HSE06 run on 4H-silicon carbide, Cl(C)-C(Si) pair, hk configuration, C(h) and Si(k) sites, total magnetic moment 1 μ_B for q = 0 and 0 μ_B for q = -1 (remark: the same atoms are lower as another defect; depends on the cell's size) finished: (-/0) charge transition level above the VBM = 2.91 eV, (-/0) charge transition level below the CBM = 0.23 eV
r2SCAN on HSE06 geometries run on baddeleyite (zirconium dioxide), V(O)-Si(Zr) pair, charge +1, spin 1/2, on the O site with 3 Zr at a mean 2.09 Å, about C1 symmetry, nucleus: O with 1 Si at 1.70 Å and 3 Zr at 2.22 to 2.64 Å, 3.85 Å from the atom with the most spin (remark: this charge is never the stable one; in a test radical the isotropic part was over 25% off the all-electron value) finished: ¹⁷O isotropic hyperfine coupling constant = -12.4 MHz, axial component of the ¹⁷O hyperfine tensor, (A∥ − A_iso)/2 = -3.73 MHz
harmonic transition-state theory on RPBE//rev-vdW-DF2 run on decomposition step of surface-bound cyclic CH₂CHCHCHCHCHCHCH to cyclic CCHCH₂CHCHCHCHCH plus adsorbed H on Rh(100) finished: log10 k_fwd (s⁻¹) at 200 °C = 5.8, log10 k_fwd (s⁻¹) at 300 °C = 7.1, log10 k_fwd (s⁻¹) at 400 °C = 8.0, log10 of the site-normalized backward rate constant in s⁻¹ at unit coverages, 300 °C = 8.9
optB86b-vdW on r2SCAN geometries run on hexagonal MoC (molybdenum monocarbide) (P6̄m2, No. 187), vacancy-assisted Pd migration, C-site substitutional–vacancy pair, vacancy also on the C site (remark: not checked against measurements; an upper bound; activation energies built on it missed their lab check) finished: migration barrier within the (001) plane = 2.83 eV, upper bound on the barrier to 3D long-range migration, E_m = 4.44 eV, E_saddle,max (solute hops) − E_min (solute–vacancy pair) = 1.43 eV
r2SCAN+rVV10 on r2SCAN geometries run on an extra Rh atom in amorphous GeS2, mean over cells' lowest sites (remark: not checked against measurements; a learned potential made the glass; the guest binds to a flaw of the glass in some cells; an electronic state is unsure; charge or spin leaves the guest in some cells; inside a band) finished: (2+/3+) charge transition level above the VBM = -0.59 eV, (+/2+) charge transition level above the VBM = -0.50 eV
TASK on r2SCAN geometries run on Zn₂SnO₄ (P₄₁₂₂) with 12.5% of the Sn sites occupied by W (1.5×10²¹ cm⁻³), periodically doped with neutral impurities, r2SCAN cell parameters from before doping, excluding SOC (remark: not checked against measurements) finished: dopant-induced shift ΔE of the lowest-lying sublevel of the majority-spin valence-band edge = -0.096 eV, spectral weight of the lowest component of the split valence band maximum in the majority-spin channel = 19 %, energy of the second-lowest majority-spin VBM-derived level relative to the undoped VBM = 0.009 eV, host VBM character of the second-lowest VBM-derived majority-spin level = 77 %
optB88-vdW on rev-vdW-DF2 geometries run on unmodified RuAl (110) surface, ordered monolayer of the thiol C18H38S (R-SH → RS* + ½ H2, R = octadecyl) (remark: not checked against measurements; r2SCAN+rVV10's magnetism here may be an artefact; a small difference, which magnifies errors) finished: incremental reaction energy per added molecule (3.19 → 3.99 nm⁻², negative if exothermic) = -4.4 eV, incremental reaction energy per added molecule (3.99 → 5.32 nm⁻², negative if exothermic) = -3.3 eV
r2SCAN+rVV10 run on pyridine adsorbed on GaN(0001), with three F for every four top Ga atoms, undissociated, 0.95 molecules/nm² (remark: the slab has an unscreened polarization field; a bond of the surface opens) finished: E_def(surface) = 1.11 eV, deformation energy of the adsorbate = 0.06 eV, interaction energy between the distorted adsorbate and distorted surface = -3.31 eV, non-local van der Waals contribution to the adsorption energy = -0.36 eV
r2SCAN ΔSCF on HSE06 geometries run on amorphous La2O3 on amorphous HfO2, O atom (bonded to 3 La at 2.26 to 2.37 Å; 3.8 Å from the defect's centre; 6.2 Å into the amorphous La2O3 from the interface) at an O vacancy (charge +1; spin moment 1 μB; 3.5 Å into the amorphous La2O3 from the interface) in a stack (remark: atoms' shifts narrowly missed their lab check; one small model of the interface; the mean of any spin-split line) finished: change in the same atom's O 1s binding energy on introducing the defect = 0.01 eV
r2SCAN run on wz-CdSe (P6_3mc) with I substituting on 6.25% of the Se sites, 1.1×10²¹ cm⁻³, periodic doping, neutral charge state, lattice vectors held at pristine r2SCAN+rVV10 values, SOC off (remark: not checked against measurements) finished: dopant-induced VB edge shift (host-core reference) = -0.044 eV, spectral weight retained by the valence band edge = 89 %, iodine character of the valence band edge = 0.9 %, doping-induced conduction band edge shift (aligned at the host cores) = -0.054 eV, spectral weight retained by the conduction band edge = 98 %, percentage contribution of iodine to the conduction band minimum (CBM) = 1.5 %
r2SCAN run on cubic BeSe (beryllium selenide) (F4̄3m, No. 216), (100)-oriented surface, asymmetric Se/Be-terminated (1×1) slab, 18.1 Å thick, cut across a 1.29 Å interlayer gap and relaxed, top Se atom of the Se face (remark: may depend on the slab's thickness) finished: z − z_bulk (z along the outward surface normal) = -0.03 Å, in-plane displacement from the bulk position = 0.00 Å, q_Bader = -0.92 e, closest Se-Be contact = 2.209 Å, local magnetic moment = 0.04 Bohr magnetons
r2SCAN+rVV10 run on H:Si(100)-2×1 with both atoms of every dimer singly terminated, reaction Si-H* + SiH3(NiPr2) → Si-NiPr2* + SiH4 (ligand's swap with surface hydrogen), lateral cell size 1.18 nm² (remark: not checked against measurements; a higher saddle may lie on the way) finished: transition-state energy above the adsorbed reactants = 1.68 eV, E_TS relative to the separated reactants = 1.22 eV, E_a,rev (from adsorbed products) = 1.04 eV, effective activation barrier E_eff (maximum height of any state above any preceding state, desorption included) = 1.68 eV
r2SCAN+rVV10 run on clean Ti(0001), reaction N2H4 → NHNH2* + H* (dissociative adsorption), lateral cell area of 1.19 nm² (remark: may bind too weakly, as it quenches the slab's magnetism in r2SCAN+rVV10; r2SCAN+rVV10's magnetism here may be an artefact) finished: ΔE_ZPE of the intrinsic activation barrier (adsorbed state → TS) = -0.17 eV, change in zero-point energy on adsorption, before reaction = 0.06 eV
LAK with a full core hole on r2SCAN geometries run on amorphous multicomponent oxide with In, Ga and Zn cations in a mole ratio of 1:3:2, O atom (neighbours Zn at 1.99 Å (which has 4 O), Zn at 2.03 Å (4 O), Zn at 2.05 Å (4 O), In at 2.11 Å (5 O)), undefected host, quenched structure no. 5, broadening width 1 eV, energies corrected to reproduce the experimental peak in ZnO (remark: not checked against measurements; a learned potential made the glass) finished: O K-edge absorption cross section at the 1st of 3 peaks = 0.88 Mb, O K-edge XANES peak height (absolute cross section, 2nd of 3 peaks) = 0.89 Mb, O K-edge NEXAFS cross section at the 3rd of 3 maxima = 0.43 Mb
LAK on r2SCAN geometries run on amorphous In-Zn oxide (In:Zn = 1:2), In atom (bonded to 6 O; 2.66 Å from the defect) at interstitial H (charge +1; as a hydroxyl; nearest metals Zn at 2.4 Å, Zn at 2.5 Å, In at 2.7 Å, In at 2.7 Å and Zn at 3.0 Å) (remark: such values missed their lab check, which had only other elements; a learned potential made the glass) finished: quadrupole coupling constant C_Q of ¹¹⁵In = 231 MHz
r2SCAN on r2SCAN+rVV10 geometries run on a free-standing (001) film of 8 cation layers cut from polar orthorhombic (Pca21) Hf0.5Zr0.5O2, polar axis c, Hf and Zr in alternate planes, with 1 × (OH⁻ added on the positive face and H⁺ added on the negative face) per 26 Å² cell (remark: not checked against measurements; rough, as the bare film leaves this phase) finished: reaction energy relative to the bare film per pair of charges added to the surfaces, with uptake of H₂O (negative if favorable) = -0.593 eV